r2SCAN predicts that ScTl2BiSe4 (P2/m) has a computed widest band gap in the vicinity of the Fermi level of 0.644 eV and a computed gap between the highest occupied and lowest unoccupied levels of 0.644 eV.
MACE-MPA-0 (machine-learned potential) gives Ga2Al3Sb5 (Cm) a formation energy of -0.17 eV per atom.
PET-MAD-S 1.6 (machine-learned potential) predicts that Y substituting for Lu in LuCuSi (P63/mmc) (1 in 8) has an energy of substitution of -0.14 eV.
PBEsol predicts that a neutral Zr-on-Al antisite (Zr<sub>Al</sub>) in ZrTa<sub>2</sub>AlC<sub>2</sub> (P6<sub>3</sub>/mmc) (48-atom cell) (remark: doubtful: the average over energy may be far from the value at the Fermi level itself, and can even change the other way) has a DOS within ~0.4 eV of E<sub>F</sub> of 0.331 states/eV per atom.